Computed values

1. MoO2Br2 on the Si-terminated tetragonal MoSi2(112) surface at an initial I coverage of 5.6 atoms/nm², 1.24 nm² cell: rev-vdW-DF2 (remark: this method missed its lab check on clean surfaces; the surface itself rearranges; the layer rearranges into a higher form than its reference, and a lower one may exist; the search may have missed a lower arrangement of the layer) binding energy to the surface (negative if bound) -2.32 eV